Simulation summary

revTPSS predicts that CoSbS [P21/c] (remark: doubtful: the average over energy may be far from the value at the Fermi level itself, and can even change the other way) has a density of states within about 0.4 eV of the Fermi level of 0.249 states/eV per atom.
HSE gives a Ti atom occupying a Hf lattice site (site 3 of 4) in Hf7C2N5 [I4/mmm] (doped with 14.3% titanium) a density of states within about 0.4 eV of the Fermi level of 0.221 states/eV per atom.